cubic GeSe2 [Pa-3] by PET-OMAD-S (machine-learned potential) (remark: doubtful: it includes the strain energy of another functional's geometry) -> energy relative to the Fdd2 phase 159.7 meV/atom